D0a MoNi₃, (001)-plane biaxial strain: +0.8%; HSEsol; electronic density of states near the Fermi level (within about 0.2 eV) 0.447 states/eV per atom; strain energy 1.906 meV per atom; mean in-plane stress (negative in compression) 3.664 GPa